Calculations on the (100) facet of ordered SnAs0.8P0.2 [I4/mmm] (t_film = 8.0 Å) with MACE-MPA-0 (machine-learned potential) yield a surface energy per unit area of 0.4 J/m^2.
With PET-OMAD-S (machine-learned potential), we obtain for the (11-20) facet of Si3CGe2 [P3m1] (t_film = 5.5 Å) a surface energy per unit area of 0.8 J/m^2.
With DFT (r2SCAN), we obtain for the (010) facet of Au6Ag5Sn [C2/m] (t_film = 4.4 Å) a surface energy per unit area of 1.0 J/m^2.
Calculations on the (010) surface of ScAuSnS2Se [Cmcm] (14.0 Å film) with DFT (r2SCAN) yield a surface energy per unit area of 0.3 J/m^2.
Calculations on the (110) surface of Pd2Au6Al [C2/m] (11.6 Å film) with HSE12s (remark: doubtful: it includes the strain energy of another functional's geometry) yield a surface energy per unit area of 1.1 J/m^2.
Calculations on the (001) facet of Ba2TaS2Se2 [I4/mmm] (t_film = 16.1 Å) with r²SCAN+SOC (remark: doubtful: it includes the strain energy of another functional's geometry) yield a surface energy per unit area of 0.3 J/m^2.
With HISS, we obtain for the (010) surface of In2AlSb3 [Pmmn] (11.7 Å film) (remark: doubtful: it includes the strain energy of another functional's geometry) a surface energy per unit area of 0.4 J/m^2.
Calculations on the (010) surface of Ca2YAu2AgIn3 [Amm2] (13.5 Å film) with DFT-PBEsol yield a surface energy per unit area of 1.0 J/m^2.
Calculations on the (001) facet of CrPd2Au6 [C2/m] (t_film = 12.1 Å) with DFT (r2SCAN) (remark: not the ground state) yield a surface energy per unit area of 1.2 J/m^2.
With hybrid DFT (HSE06), we obtain for the (11-20) surface of Cd2Hg3S2Te3 [R3m] (6.6 Å film) (remark: doubtful: it includes the strain energy of another functional's geometry) a surface energy per unit area of 0.2 J/m^2.
With DFT-PBEsol, we obtain for the (10-10) facet of NaLi2LaP2 [P-3m1] (t_film = 11.1 Å) a surface energy per unit area of 1.3 J/m^2.
With DFT-PBEsol, we obtain for the (100) facet of MgAc2O4 [I4/mmm] (t_film = 7.9 Å) a surface energy per unit area of 1.0 J/m^2.
Calculations on the (001) surface of NiPt [I41/amd] (7.6 Å film) with DFT (LDA) yield a surface energy per unit area of 2.6 J/m^2.
Calculations on the (010) facet of Ba2GeNAs [P21/m] (t_film = 10.4 Å) with DFT (LDA) (remark: doubtful: it includes the strain energy of another functional's geometry) yield a surface energy per unit area of 0.6 J/m^2.
With optPBE-vdW, we obtain for the (100) facet of Co2Cu5 [C2/m] (t_film = 4.1 Å) (remark: doubtful: it includes the strain energy of another functional's geometry) a surface energy per unit area of 1.7 J/m^2.
Calculations on the (110) facet of Y5Te [P4/mmm] (t_film = 5.4 Å) with hybrid DFT (HSE06) (remark: doubtful: it includes the strain energy of another functional's geometry) yield a surface energy per unit area of 0.8 J/m^2.
With hybrid DFT (HSE06), we obtain for the (001) facet of In2BiTe [Cmcm] (t_film = 15.3 Å) (remark: doubtful: it includes the strain energy of another functional's geometry) a surface energy per unit area of 0.2 J/m^2.
Calculations on the (110) surface of In8Sn3 [C2/m] (13.0 Å film) with hybrid DFT (HSE06) (remark: doubtful: it includes the strain energy of another functional's geometry) yield a surface energy per unit area of 0.4 J/m^2.
With DFT (r2SCAN), we obtain for the (001) surface of CrAsTe [P213] (12.5 Å film) (remark: doubtful: it includes the strain energy of another functional's geometry) a surface energy per unit area of 0.7 J/m^2.
Calculations on the (101) facet of W4Rh5Zn [P4/mmm] (t_film = 10.9 Å) with SevenNet-l3i5 (machine-learned potential) yield a surface energy per unit area of 2.3 J/m^2.
With DFT-PBEsol, we obtain for the (001) facet of CuSnBiSe3 [P21/m] (t_film = 8.8 Å) a surface energy per unit area of 0.3 J/m^2.
With HSEsol, we obtain for the (110) facet of TaNb4CN4 [I4mm] (t_film = 4.4 Å) (remark: doubtful: it includes the strain energy of another functional's geometry) a surface energy per unit area of 1.6 J/m^2.
With hybrid DFT (HSE06), we obtain for the (100) facet of CaBe2N2 [I4/mcm] (t_film = 8.3 Å) a surface energy per unit area of 2.5 J/m^2.
Calculations on the (11-20) facet of Ni2AgCuAl6 [P3m1] (t_film = 4.1 Å) with DFT-PBEsol yield a surface energy per unit area of 1.4 J/m^2.